First-principles data

Calculations on CH2NH* → CH2* + NH* on HfSi(210) (Si-term., b < c < a) with r²SCAN+rVV10//rev-vdW-DF2 (remark: the same calculation in rev-vdW-DF2 missed its lab check) yield an E_TS − E_IS, with the adsorbed reactant as initial state of 1.37 eV and a transition-state energy relative to the gas-phase reactant of -0.65 eV. With rev-vdW-DF2, we obtain for the band of the bend of CH bonded to two C and Ru (the 2nd highest in wavenumber of 6 such; one mode per cell) at the reacting site after the step RuCp2 → Ru(C5H5)* + C5H5* on adsorbate-free Cu(111) (cell covering 0.9 square nanometres) (remark: such values missed their lab check in r2SCAN+rVV10; the product may have lower forms) a harmonic vibrational frequency of 1231 cm-1.